Simulation summary

| crystal | space group | system | method | remark | result | measured |
|---|---|---|---|---|---|---|
| GeRu | P6/mmm, #191 | - | GGA-PBEsol | - | volume 16.4 Å³/atom | - |
| Mo₂Ni₆Ru₃W | C2/m, #12 | - | GGA-PBEsol | - | longitudinal speed of sound in a polycrystal 6.302 km/s; transverse speed of sound in a polycrystal 3.381 km/s; elastic Debye temperature 486.8 K | - |
| Ru₂WZn | Fm3̄m, #225 | P = 5 GPa | r²SCAN | without LO-TO splitting | highest zone-center phonon 257 cm-1 | - |
| A15 PdV₃ | - | - | GGA-PBEsol | without LO-TO splitting | highest zone-center phonon 265 cm-1 | - |
| AsBr₂SbSr₄ | P2/m, #10 | - | GGA-PBEsol | - | transverse speed of sound in a polycrystal 1.933 km/s; elastic Debye temperature 197.9 K | - |
| CsFr₃H₄Pt₂ | Amm2, #38 | +3% (100) biaxial strain | HISS | - | calculated smallest direct gap 2.252 eV; energy relative to the unstrained cell 4.346 meV/atom; mean in-plane stress, positive in tension 0.761 GPa | - |
| rock-salt TaC | Fm-3m | -1.5% biaxial strain in the (110) plane | AM05 | without LO-TO splitting | highest zone-center phonon 620 cm-1 | - |
| C₄Eu₃Fe₄La | I4mm, #107 | - | GGA-PBEsol | - | bulk modulus 61 GPa | - |
| Au2HPS4 | P1 | - | DD-r2SCANH | - | calculated band gap 3.73 eV | - |
| luzonite-type As₄Ga₃In | - | - | PBEsol0 | - | calculated smallest direct gap 1.651 eV | In0.25Ga0.75As (alloy, F-43m): band gap = 1.18 eV (film, strained on GaAs, optical measurement) |
| AlBaGaPd | R3m, #160 | - | LDA | - | density of states within about 0.2 eV of the Fermi level 0.767 states/eV per atom; mean Fermi velocity 3.768 10⁵ m/s | - |
| AlSr | Pm3̄m, #221 | - | LDA | - | volume 28.2 Å³/atom | - |
| CGa₂O | R3̄m, #166 | - | r²SCAN | - | formation energy -0.48 eV/atom | - |
| Cd₂MgTe₄Zn | Pm, #6 | - | HSEsol | - | electron effective mass 0.12 m_e | - |
| AlF₆Rb₂ | P3̄m1, #164 | - | WC | - | volume 15.1 Å³/atom | - |
| Bi2SiO5 | Cmc21 | -2% uniaxial strain along [100] | r2SCAN+D3(BJ)-ATM+SOC | - | volume 13.7 Å³/atom | - |
| Ta5Nb3 | P4/mmm | - | HSE | - | density of states within about 0.2 eV of the Fermi level 1.229 states/eV per atom | - |
| La₂TeTi | R3̄m, #166 | at the lattice parameters of La₂IrTe | GGA-PBEsol | - | lowest optical phonon at the zone centre (negative if imaginary) 79.13 cm⁻¹ | - |
| S₂Se₃Sn₅ | R3̄m, #166 | at the lattice parameters of Pb₅S₂Se₃ | PET-OMAD-S (machine-learned potential) | without LO-TO splitting | highest zone-center phonon 190 cm-1 | - |
| CaI₆RbSb | P312, #149 | -0.75% (0001) biaxial strain | GGA-PBEsol | - | lowest optical phonon at the zone centre (negative if imaginary) 11.89 cm⁻¹ | - |
| CuAl2-type iron digermanide | - | +2.4% (110) biaxial strain | GGA-PBEsol | - | density of states within about 0.2 eV of the Fermi level 0.536 states/eV per atom; spin polarisation near the Fermi level -22.27 %; largest spin moment on one atom 1.242 μB; energy relative to the unstrained cell 14.93 meV/atom; mean in-plane stress, positive in tension 6.788 GPa | unstrained FeGe2 (I4/mcm): ordered moment = 1 μB (for Fe, 4.2 K, approximate) |
| Rh₃Si | P4/mmm, #123 | - | LDA | - | density of states within about 0.2 eV of the Fermi level 1.507 states/eV per atom; mean Fermi velocity 2.512 10⁵ m/s; largest spin moment on one atom 0.000 μB | - |
| GaTaO4 | I41md | - | PET-OMAD-S (machine-learned potential) | - | elastic constant C44 100.7 GPa; Poisson's ratio (Hill average) 0.318; longitudinal speed of sound in a polycrystal 6.422 km/s; transverse speed of sound in a polycrystal 3.321 km/s; elastic Debye temperature 499.6 K | - |
| AgRbS | P6₃/mmc, #194 | - | HSE | - | formation energy -0.72 eV/atom | - |